Crystal, Space group, Method, ε(0)
Ca3CuRhO6, "C2/c, No. 15", PBEsol+U, 18.1
In3AsSe3, "Pmn2_1, No. 31", r²SCAN and r²SCAN+rVV10, 12.4
CaP6N12H4, "Cmce, No. 64", r²SCAN, 8.3
Ba2ScAlTe5, Cmc21, r²SCAN and r²SCAN+rVV10, 14.2
CuAuSe4, "P2_1/m, No. 11", r²SCAN, 17.7
double perovskite La2ZnRhO6, -, PBEsol+U, 26.2
Al2TeS4, "I4/m, No. 87", r²SCAN, 15.6
I-copper tungsten selenide, -, r²SCAN and r²SCAN+rVV10, 7.6
MgPdPt2O6, "Cmmm, No. 65", r²SCAN, 12.4
KLaSi(CN2)4, "P2_12_12, No. 18", r²SCAN, 7.0
delafossite LaCuO2, R-3m, r²SCAN, 12.3
Cu2ZnZrS4, "I-42m, No. 121", r²SCAN, 11.2